Computed values

crystal	space group	case	method	density of states within about 0.2 eV of the Fermi level [states/eV per atom]
Sc2PtSn	-	slab cut parallel to the (110) plane, around 9 Å in thickness, indices relative to the ordered structure's axes, outermost Sc exchanged for Hf	MS-B86bl	0.928
Sc2BiSe (10-10) surface	R-3m	film thickness 5.7 Å	PBEsol	0.634